Calculated properties

Compound; Symmetry; System; Method; Remark; Result
o-hafnium(IV) oxide; #29; point defect N_O, at the 4a Wyckoff position with 3 Hf + 1 O neighbours, average distance 2.21 Å; G0W0@r2SCAN + r2SCAN relaxation energies; "the host's gap may be too narrow; not converged with the cell's size; not checked against measurements"; "transition level above valence band (+4/+3) 0.54 eV; transition level above valence band (+3/+2) 1.64 eV; transition level above valence band (+2/0) 1.77 eV; transition level above valence band (0/-1) 2.40 eV"
Ni-for-S substitution in a freestanding 2H-phase MoS₂ monolayer; -; -; r2SCAN+rVV10+SOC; such values missed their lab check; "transition level above valence band (+1/0) -0.22 eV; transition level below conduction band (+1/0) 1.95 eV; transition level relative to the vacuum level (+1/0) -6.35 eV; transition level above valence band (0/-1) 1.71 eV; transition level below conduction band (0/-1) 0.02 eV; transition level relative to the vacuum level (0/-1) -4.41 eV"
monoclinic zirconium(IV) oxide; #14; point defect Pd_Zr, ground-state configuration in each charge state; r2SCAN meta-GGA; not checked against measurements; "transition level above valence band (0/-1) 1.77 eV; pressure coefficient of the transition level's height above the valence band (0/-1) 31 meV/GPa; pressure coefficient of the transition level's depth below the conduction band (0/-1) -30 meV/GPa"
adatom of Ti on free-standing pentagonal monolayer PdS₂; -; -; rev-vdW-DF2; such values missed their lab check; "transition level above valence band (+1/0) -0.91 eV; transition level below conduction band (+1/0) 2.21 eV; transition level relative to the vacuum level (+1/0) -6.69 eV; transition level above valence band (0/-1) 1.15 eV; transition level below conduction band (0/-1) 0.15 eV; transition level relative to the vacuum level (0/-1) -4.63 eV"
alpha-Al2O3; R-3c; B on Al's site; DD-RSH-CAM; "the carriers may be the host's own; a charge may not be stable; the host's gap may be too wide"; "transition level above valence band (+4/+3) 0.88 eV; transition level below conduction band (+4/+3) 9.10 eV; transition level above valence band (+3/+1) 1.56 eV; transition level below conduction band (+3/+1) 8.42 eV"
N on S's site in free-standing monolayer GeS (puckered); -; -; HSE06 hybrid DFT; such values missed their lab check; "transition level above valence band (+1/0) 0.22 eV; transition level below conduction band (+1/0) 2.23 eV; transition level relative to the vacuum level (+1/0) -5.37 eV; transition level above valence band (0/-1) 0.95 eV; transition level below conduction band (0/-1) 1.50 eV; transition level relative to the vacuum level (0/-1) -4.64 eV"
an extra Mo atom in amorphous Zn2SiO4; -; mean over cells' lowest sites; DD-PBE0 on r2SCAN geometries; "not checked against measurements; a learned potential made the glass; an electronic state is unsure; a charge between them is left out, as it didn't stay on the guest"; transition level above valence band (+3/+1) 3.91 eV
monoclinic diarsenic triselenide; -; point defect Hᵢ; HSE06 hybrid DFT; a lower state may be missing; "transition level above valence band (+1/-1) 1.14 eV; transition level below conduction band (+1/-1) 0.91 eV"
Re on Pt's site in free-standing monolayer 1T-PtSe2; -; -; dielectric-dependent range-separated hybrid r2SCAN; such values missed their lab check; "transition level above valence band (+1/0) 0.34 eV; transition level below conduction band (+1/0) 2.13 eV; transition level relative to the vacuum level (+1/0) -6.10 eV; transition level above valence band (0/-1) 2.20 eV; transition level below conduction band (0/-1) 0.27 eV; transition level relative to the vacuum level (0/-1) -4.24 eV"
tetragonal magnesium difluoride; -; point defect Fe_Mg; DD-RSH-CAM; "less sure for a partly filled d or f shell; the carriers may be the host's own; a charge may not be stable; the host's gap may be too wide; this method missed its lab check"; "transition level above valence band (+3/+1) 1.91 eV; transition level below conduction band (+3/+1) 12.30 eV"
4H-carborundum; -; Hᵢ-N_C, k configuration on the C sublattice, M(q = +1) = 1 μ_B, M(q = 0) = 0 μ_B; DD-r2SCAN; one charge is never the lowest (negative U); "transition level above valence band (+1/0) 0.58 eV; transition level below conduction band (+1/0) 2.92 eV"
in-plane V_Se–V_Se complex in freestanding single-layer 2H-WSe₂; -; -; r2SCAN+rVV10+SOC; such values missed their lab check; "transition level above valence band (0/-1) 1.11 eV; transition level below conduction band (0/-1) 0.31 eV; transition level relative to the vacuum level (0/-1) -3.98 eV; transition level above valence band (-1/-2) 1.92 eV; transition level below conduction band (-1/-2) -0.50 eV; transition level relative to the vacuum level (-1/-2) -3.17 eV"
cubic perovskite strontium titanium trioxide; -; point defect Ruᵢ; HSE06 hybrid DFT; "a lower state may be missing; less sure for a partly filled d or f shell; the host's gap is unsure; this method missed its lab check"; "transition level above valence band (+4/+3) 0.88 eV; transition level below conduction band (+4/+3) 2.45 eV; transition level above valence band (+3/+1) 2.05 eV; transition level below conduction band (+3/+1) 1.28 eV; transition level above valence band (+1/0) 2.65 eV; transition level below conduction band (+1/0) 0.68 eV"
aluminum interstitial in hydrogenated SiCN glass, 21 at.% hydrogen; -; averaged over the lowest-energy site in each cell; r2SCAN meta-GGA; "not checked against measurements; the glass is a bond-switching model; the guest binds to a flaw of the glass in some cells"; transition level above valence band (+3/+1) 0.09 eV
α-quartz silicon(IV) oxide; #154; point defect Al_Si, μ_tot(q = 0) = 1 μB, μ_tot(q = -1) = 0 μB; r2SCAN meta-GGA; this method missed its lab check; "transition level above valence band (0/-1) 0.85 eV; transition level below conduction band (0/-1) 5.75 eV"
B-for-S substitution in a freestanding 2H-phase WS₂ monolayer; -; -; r2SCAN+rVV10; such values missed their lab check; "transition level above valence band (+1/0) -0.20 eV; transition level below conduction band (+1/0) 2.18 eV; transition level relative to the vacuum level (+1/0) -6.16 eV; transition level above valence band (0/-1) 0.74 eV; transition level below conduction band (0/-1) 1.23 eV; transition level relative to the vacuum level (0/-1) -5.21 eV"
CuAu-I GaAlAs₂; -; point defect Li_Ga, alloy with ordered site occupancies; DD-RSH-CAM; may be too deep; "transition level above valence band (0/-1) 0.33 eV; transition level below conduction band (0/-1) 1.70 eV; transition level above valence band (-1/-2) 0.58 eV; transition level below conduction band (-1/-2) 1.45 eV"
lead zirconate titanate 50/50; #160; point defect In_Pb, substitutional site 3a, coordination number 9 with O ligands, mean bond length at the site 2.77 Å; DD-RSH-CAM; "a charge may not be stable; this method missed its lab check"; "transition level above valence band (+1/0) 2.30 eV; transition level below conduction band (+1/0) 2.08 eV; transition level above valence band (0/-1) 2.36 eV; transition level below conduction band (0/-1) 2.02 eV"
wurtzite cadmium(II) selenide; #186; point defect Zr_Cd; HSE06 hybrid DFT; "spin-orbit coupling matters here, and is left out; less sure for a partly filled d or f shell"; "transition level above valence band (+2/+1) 1.45 eV; transition level below conduction band (+2/+1) 0.13 eV"
zircon-type hafnium(IV) silicate; -; point defect Wᵢ; HSE06 hybrid DFT; "a lower state may be missing; spin-orbit coupling matters here, and is left out; less sure for a partly filled d or f shell; the host's gap may be too narrow; this method missed its lab check"; "transition level above valence band (+5/+3) 2.64 eV; transition level below conduction band (+5/+3) 4.58 eV; transition level above valence band (+3/+2) 3.22 eV; transition level below conduction band (+3/+2) 4.00 eV; transition level above valence band (+2/+1) 4.39 eV; transition level below conduction band (+2/+1) 2.83 eV"
gallium mononitride; -; point defect Pd_Ga, μ_tot(q = 0) = 3 μB, μ_tot(q = -1) = 2 μB; HISS; this method missed its lab check; "transition level above valence band (0/-1) 2.20 eV; transition level below conduction band (0/-1) 1.85 eV"
As_S in free-standing monolayer 1T-SnS₂; -; -; r2SCAN+rVV10; "one charge is never the lowest in HSE06 (negative U); such values missed their lab check"; "transition level above valence band (+1/0) 0.86 eV; transition level below conduction band (+1/0) 1.09 eV; transition level relative to the vacuum level (+1/0) -6.25 eV; transition level above valence band (0/-1) 1.00 eV; transition level below conduction band (0/-1) 0.95 eV; transition level relative to the vacuum level (0/-1) -6.11 eV"
3C-gallium monophosphide; -; Tc substituting for Ga, net spin 1 μB at charge +1 and 0 μB at charge 0; HSE06 hybrid DFT; -; "transition level above valence band (+1/0) 0.24 eV; transition level below conduction band (+1/0) 2.02 eV"
Mo on Zr's site in free-standing monolayer 1T-ZrS2; -; -; r2SCAN+rVV10; such values missed their lab check; "transition level above valence band (0/-1) 0.82 eV; transition level below conduction band (0/-1) 0.72 eV; transition level relative to the vacuum level (0/-1) -5.98 eV"
cuprite (red copper oxide); -; point defect Ga_Cu; r2SCAN with HSE06 band edges; "not converged with the cell's size; spin-orbit coupling matters here, and is left out; a charge may not be stable"; "transition level above valence band (+2/+1) 0.24 eV; transition level below conduction band (+2/+1) 1.79 eV"
magnesium monoxide; -; point defect Auᵢ; DD-RSH-CAM; "a lower state may be missing; spin-orbit coupling matters here, and is left out; less sure for a partly filled d or f shell; a charge may not be stable; the host's gap may be too wide; this method missed its lab check"; "transition level above valence band (+1/0) 6.58 eV; transition level below conduction band (+1/0) 1.95 eV"
Mo adatom on a freestanding 2H-MoTe₂ monolayer; -; -; r2SCAN+rVV10; "the same atoms are lower as another defect; such values missed their lab check"; "transition level above valence band (+1/0) 0.57 eV; transition level below conduction band (+1/0) 0.60 eV; transition level relative to the vacuum level (+1/0) -4.51 eV; transition level above valence band (0/-1) 1.42 eV; transition level below conduction band (0/-1) -0.24 eV; transition level relative to the vacuum level (0/-1) -3.66 eV"
wurtzite AlN; P63mc; Y on Al's site next to a vacancy of Al, net spin 2 μB at charge +1 and 3 μB at charge 0, in a metastable form at charge +1; HSE06 hybrid DFT; "the same atoms are lower as another defect; may be a broken-symmetry spin state; the spin is unsure"; "transition level above valence band (+1/0) 0.84 eV; transition level below conduction band (+1/0) 4.75 eV"
β-trisilicon tetranitride; -; point defect B_Si; r2SCAN with HSE06 band edges; "the host's gap may be too narrow; this method missed its lab check"; "transition level above valence band (0/-1) 1.03 eV; transition level below conduction band (0/-1) 4.74 eV"
extra In atom in fluorosilicate glass (SiOF) with 7% F; -; averaged over the lowest-energy site in each cell; PBEsol on r2SCAN geometries; "not checked against measurements; the glass is a bond-switching model; inside a band"; transition level above valence band (+3/+1) -0.46 eV
alpha-aluminium trifluoride; #167; point defect Wᵢ; r2SCAN with HSE06 band edges; "a lower state may be missing; not converged with the cell's size; spin-orbit coupling matters here, and is left out; less sure for a partly filled d or f shell; the host's gap may be too narrow"; "transition level above valence band (+1/0) 7.04 eV; transition level below conduction band (+1/0) 3.48 eV; transition level above valence band (0/-1) 9.05 eV; transition level below conduction band (0/-1) 1.47 eV; transition level above valence band (-1/-2) 9.61 eV; transition level below conduction band (-1/-2) 0.91 eV"
cristobalite-like germanium(IV) selenide; #122; point defect O_Se; r2SCAN+rVV10 with HSE06 band edges; the carriers may be the host's own; "transition level above valence band (0/-2) 2.07 eV; transition level below conduction band (0/-2) 0.30 eV"